First-principles data

zirconium(IV) selenide, freestanding sheet | DFT-r2SCAN | conduction band minimum below the vacuum level: 5.11 eV
SnGeSe2, freestanding sheet, +2% uniaxial strain along the shortest lattice vector | DFT-PBE (remark: doubtful) | conduction band minimum below the vacuum level: 3.68 eV
HfSSe, freestanding sheet | LAK (remark: doubtful) | conduction band minimum below the vacuum level: 4.82 eV
plumbous oxide, freestanding sheet, uniaxially strained in-plane by +2.4%, normal to a shortest lattice vector, remaining dimensions unchanged | DFT-PBE | conduction band minimum below the vacuum level: 1.93 eV